formula	symmetry	system	theory	remark	result
Hg$_3$Te$_5$Zn$_2$	Cm	Se atom occupying a Te lattice site (site 4 of 5), 1/15 substitution	DFT-LDA	-	calculated HOMO-LUMO gap 0.000 eV
As$_2$Co$_2$CuO$_8$	P$\bar{1}$	Sb atom occupying an As lattice site, 1/8 substitution	HSE06 hybrid DFT	-	calculated HOMO-LUMO gap 2.666 eV; total spin magnetic moment of the cell 28 μ_B; highest spin magnetic moment among all atomic sites 2.670 μ_B
pseudo-hollandite Cr$_5$Se$_8$Tl	-	neutral Tl self-interstitial, supercell size: 28 atoms	DFT (PBEsol)	doubtful: it relaxed to a cell whose proportions differ from the given one's by over 8%	calculated HOMO-LUMO gap 0.000 eV
AsNbO$_4$	P2$_1$	Ge atom occupying an As lattice site, 1/4 substitution	optB86b-vdW	-	calculated HOMO-LUMO gap 0.830 eV
stannite Cu$_2$GeHgS$_4$	-	P atom occupying a Hg lattice site, 1/4 substitution	r²SCANh	doubtful: the run may have ended in a false, metastable or unconverged electronic or spin state	calculated HOMO-LUMO gap 0.000 eV; total spin magnetic moment of the cell 0.500 μ_B; highest spin magnetic moment among all atomic sites 0.176 μ_B
AsSb$_2$Se$_2$	C2/m	-	r²SCAN+rVV10	-	calculated HOMO-LUMO gap 0.107 eV
Cu$_2$GeO$_4$	C2/c	Fe atom occupying a Cu lattice site, 1/8 substitution	MN15	-	calculated HOMO-LUMO gap 3.131 eV; total spin magnetic moment of the cell 3 μ_B; highest spin magnetic moment among all atomic sites 3.685 μ_B
CdHg$_4$Te$_5$	I$\bar{4}$m2	In atom occupying a Hg lattice site (site 2 of 2), 25% In doping	MS2	-	calculated HOMO-LUMO gap 0.000 eV
Ge$_3$Si$_3$Sn	Cm	P atom occupying a Si lattice site (site 5 of 6), 1/18 substitution	r²SCAN+rVV10	-	calculated HOMO-LUMO gap 0.000 eV
Zn-kapellasite (Cl$_2$Cu$_3$H$_6$O$_6$Zn)	-	neutral O vacancy, supercell size: 36 atoms	B3LYP	-	calculated HOMO-LUMO gap 2.218 eV; total spin magnetic moment of the cell 4 μ_B; highest spin magnetic moment among all atomic sites 0.744 μ_B
delafossite AgInO2	R-3m	Sb substituting for Ag, 1 in 7	HSE12	-	calculated HOMO-LUMO gap 1.067 eV; total spin magnetic moment of the cell 2 μ_B
TlSe-type InGaTe2	I4/mcm	Zn substituting for In, 12.5% Zn	HSE06 hybrid DFT	-	calculated HOMO-LUMO gap 0.000 eV
In5Ga3Te4Se4	P3m1	-	SG4	-	calculated HOMO-LUMO gap 0.079 eV
N$_2$O$_2$Pt	R$\bar{3}$m	Au atom occupying a Pt lattice site, 1/7 substitution	DFT-LDA	-	calculated HOMO-LUMO gap 0.000 eV
MgCu2SiS4	Pmn21	Mo substituting for Mg, 1 in 4	GAM	-	calculated HOMO-LUMO gap 0.211 eV
Ge$_2$Si$_3$Sn	Pm	neutral Sn on the Si site (site 3 of 6), supercell size: 24 atoms	DFT-LDA	-	calculated HOMO-LUMO gap 0.000 eV
chalcopyrite CdSnAs2	I-42d	Co substituting for Sn, 1 in 8	r2SCAN meta-GGA	-	calculated HOMO-LUMO gap 0.000 eV
As$_3$BGaIn	P1	Fe atom occupying a Ga lattice site (site 2 of 2), 1/4 substitution	PBE0	doubtful: the cell isn't fully relaxed	calculated HOMO-LUMO gap 0.000 eV; total spin magnetic moment of the cell 3.5 μ_B; highest spin magnetic moment among all atomic sites 3.313 μ_B
AgFeS2	I-42d	neutral S-on-Ag antisite, 40-atom cell	PBE0	-	calculated HOMO-LUMO gap 1.337 eV; total spin magnetic moment of the cell 1 μ_B; highest spin magnetic moment among all atomic sites 3.758 μ_B
Ag3AsS4	Pmn21	W substituting for Ag (site 2 of 2), 1 in 12	HSE06 hybrid DFT	-	calculated HOMO-LUMO gap 0.000 eV
Hf4ZrS10	P-3m1	Nb substituting for Hf (site 1 of 2), 1 in 12	DD-r²SCANH	-	calculated HOMO-LUMO gap 0.000 eV
SnGe9Si2	P-4m2	In substituting for Sn, 1 in 4	SCAN+rVV10	-	calculated HOMO-LUMO gap 0.000 eV
AsNa$_2$Tl	P2$_1$/m	neutral Na self-interstitial, supercell size: 32 atoms	HSE06 hybrid DFT	-	calculated HOMO-LUMO gap 0.000 eV
Cu2SnS2Se	Cm	neutral Sn vacancy, 36-atom cell	DFT-LDA	-	calculated HOMO-LUMO gap 0.000 eV